DFT results

r²SCAN ΔSCF on HSE06 geometries run on SiO2 on InGaZnO4 (both amorphous), O atom (bonded to 1 H at 1.04 Å and 2 Ga at 1.84 to 1.98 Å; bonded to the added H; 4.6 Å into the amorphous InGaZnO4 from the interface) at a Ga vacancy with added 3 H (charge 0; 3.0 Å into the amorphous InGaZnO4 from the interface) in a stack (remark: atoms' shifts narrowly missed their lab check; one small model of the interface; includes a wider rearrangement of the stack; an unsure alignment; atoms move off their sites) finished: core-level O 1s binding-energy shift (relative to the mean line inside the amorphous InGaZnO4 without the defect) = 0.95 eV
HSE06 ΔSCF on r²SCAN geometries run on amorphous Ga-Zn-O with Ga:Zn = 2:1, O atom (of a hydroxyl; neighbours Zn at 1.98 Å (which has 4 O), Ga at 2.03 Å (5 O); H at 0.968 Å; 0.97 Å from the defect) at interstitial H (charge +1; as a hydroxyl; nearest metals Zn at 2.3 Å, Ga at 2.4 Å, Zn at 2.8 Å, Ga at 3.0 Å and Ga at 3.1 Å) (remark: a learned potential made the glass; without the cell's charged background, about 0.2 eV higher per unit of positive charge) finished: core-level O 1s binding-energy shift (relative to its element's mean in the defect-free film) = 0.68 eV
PBEsol ΔSCF on r²SCAN geometries run on ZrSiO4 (space group I41/amd), Y on Zr's site next to interstitial H, charge 0, atom: O with 1 Si at 1.61 Å, 1 Y at 2.20 Å and 1 Zr at 2.20 Å, 2.2 Å from the defect (remark: such values missed their lab check) finished: core-level O 1s binding-energy shift (relative to the perfect crystal) = -0.32 eV
PBEsol ΔSCF on r²SCAN geometries run on 4H-silicon carbide (space group P63mc), complex formed by a C interstitial and O in an interstitial position, 4H polytype, charge -2, on the C site with 4 Si at 1.88 to 1.90 Å, atom: O with 1 C at 1.44 Å and 3 Si at 1.86 to 2.01 Å, part of the defect (remark: such values missed their lab check) finished: core-level O 1s binding-energy shift (relative to O on C's site at charge +2) = -3.46 eV
PBEsol ΔSCF on r²SCAN+rVV10 geometries run on clean Pt(111), O atom (in C6H5CoO; bonded to C) of the adsorbed product of the step CoCp(CO)2 → Co(C5H5)(CO)* + CO*, areal coverage of 0.94 per square nanometer (remark: not checked against measurements; not fully relaxed in its magnetic state; the product may have lower forms) finished: core-level O 1s binding-energy shift (relative to O bonded to C in gaseous CoCp(CO)2, after adding the adsorbate-free surface's work function) = -2.10 eV
PBEsol ΔSCF on r²SCAN+rVV10 geometries run on Y2O3(111) (bixbyite, hydroxylated, bridging OH: 3.1 nm⁻²), O atom (in C2H3O2; bonded to C, and to Y of the surface) of reacted acetic acid (split into C2H3O2 (on Y) and H (on O)), areal coverage of 0.52 per square nanometer (remark: not checked against measurements; other products may be lower) finished: core-level O 1s binding-energy shift (relative to O bonded to C in gaseous AcOH) = -2.16 eV
r²SCAN ΔSCF run on amorphous In-Ga oxide (In:Ga = 2:1), O atom (of a hydroxyl; neighbours In at 2.17 Å (which has 6 O), In at 2.20 Å (6 O), In at 2.27 Å (6 O); H at 0.974 Å; 0.97 Å from the defect) at an O vacancy holding two H (charge +2; as one H on metal and a hydroxyl; the missing O was bonded to 1 In and 2 Ga; nearest metals Ga at 2.0 Å, Ga at 2.1 Å, In at 2.4 Å, In at 3.0 Å and Ga at 3.7 Å) (remark: a learned potential made the glass; without the cell's charged background, about 0.2 eV higher per unit of positive charge) finished: core-level O 1s binding-energy shift (relative to its element's mean in the defect-free film) = 2.26 eV
PBEsol ΔSCF on r²SCAN geometries run on Mo(110)/m-HfO2(010)/Mo(110) MIM structure with 5.6 added oxygen atoms per nm², O atom (bonded to 2 Hf at 2.10 to 2.11 Å and 2 Mo at 2.12 to 2.18 Å; 2.6 Å from the defect's centre; 1.7 Å into the monoclinic HfO2(010) from the electrode's outer plane) at interstitial O (1.5 Å outside the electrode's outer plane) in a stack (remark: atoms' shifts narrowly missed their lab check; one small model of the interface; the shift's zero is unsure by a few tenths of an eV) finished: core-level O 1s binding-energy shift (relative to the mean line 3 to 5.5 Å from the metal in the monoclinic HfO2(010) without the defect) = -0.32 eV, initial-state part of the O 1s shift (relative to the mean line 3 to 5.5 Å from the metal in the monoclinic HfO2(010) without the defect) = 0.18 eV, final-state (screening) part of the O 1s shift (relative to the mean line 3 to 5.5 Å from the metal in the monoclinic HfO2(010) without the defect) = -0.50 eV
PBEsol ΔSCF on HSE06 geometries run on SiO2 on (11-20) 4H-SiC, O atom (bonded to 3 Si at 1.71 to 1.87 Å; 2.3 Å from the defect's centre; 0.5 Å into the 4H-SiC from the interface) at a Si vacancy (charge +1; spin moment 1 μB; 2.2 Å into the 4H-SiC from the interface) in a stack (remark: atoms' shifts narrowly missed their lab check; one small model of the interface; the mean of any spin-split line; includes a wider rearrangement of the stack; atoms move off their sites; includes this model's interface dipole) finished: core-level O 1s binding-energy shift (relative to the mean line inside the amorphous SiO2 without the defect) = 1.19 eV
LAK ΔSCF on r²SCAN geometries run on orthorhombic-phase Hf0.5Zr0.5O2 layer contacted on both sides by W(001), with oxygen added at 6.0 atoms nm⁻², O atom (bonded to 2 Hf at 2.12 to 2.23 Å and 2 Zr at 2.20 to 2.33 Å; 3.2 Å from the defect's centre; 4.0 Å into the orthorhombic Hf0.5Zr0.5O2 from the electrode's outer plane that the polarization points towards) at interstitial O (1.9 Å into the orthorhombic Hf0.5Zr0.5O2 from the electrode's outer plane that the polarization points towards) in a stack (remark: atoms' shifts narrowly missed their lab check; one small model of the interface; the stack has a lower, rebuilt form; includes a wider rearrangement of the stack; the shift's zero is unsure by a few tenths of an eV) finished: core-level O 1s binding-energy shift (relative to the mean line 3 to 5.5 Å from the metal in the orthorhombic Hf0.5Zr0.5O2 without the defect) = -0.09 eV
r²SCAN ΔSCF run on monoclinic hafnia, complex formed by Al replacing Hf and Lu replacing Hf, charge -2, atom: O with 1 Al at 1.86 Å, 1 Hf at 2.07 Å and 1 Lu at 2.21 Å, 1.9 Å from the defect (remark: such values missed their lab check) finished: core-level O 1s binding-energy shift (relative to the same site in the perfect crystal) = -0.93 eV, core-level O 1s binding-energy shift (relative to the mean over O's sites in the perfect crystal) = -1.18 eV, initial-state part of the O 1s shift (relative to the same site in the perfect crystal) = -1.07 eV, final-state (screening) part of the O 1s shift (relative to the same site in the perfect crystal) = 0.14 eV
HSE06 ΔSCF on r²SCAN geometries run on amorphous In-Ga-O with In:Ga = 1:2, O atom (of a hydroxyl; neighbours Ga at 1.94 Å (which has 4 O), In at 2.13 Å (6 O); H at 0.984 Å; 0.98 Å from the defect) at interstitial H (charge -1; as a hydroxyl; nearest metals Ga at 2.5 Å, In at 2.6 Å, Ga at 2.8 Å, In at 2.9 Å and Ga at 2.9 Å) (remark: a learned potential made the glass; metals trap two of the electrons, and in HSE06 such forms are almost never as stable as charge +1; includes a lasting rearrangement of the glass; without the cell's charged background, about 0.2 eV higher per unit of positive charge) finished: core-level O 1s binding-energy shift (relative to its element's mean in the defect-free film) = 0.50 eV